{"formula": "Sc4AgZn2Al", "sg": "R-3m", "case": "(10-10) surface, 6.8 Å thick film", "xc": "r2SCAN+SOC", "calculated E_g [eV]": 0.00}
{"formula": "Ni2Cu2Al2In", "sg": "Amm2", "xc": "PBEsol", "calculated E_g [eV]": 0.00}
{"formula": "Sc3Pd2", "sg": "P4/mmm", "xc": "N12", "calculated E_g [eV]": 0.00}
{"formula": "PtNi5", "sg": "P4/mmm", "case": "(110) surface, 5.5 Å thick film", "xc": "r2SCAN+rVV10", "calculated E_g [eV]": 0.00}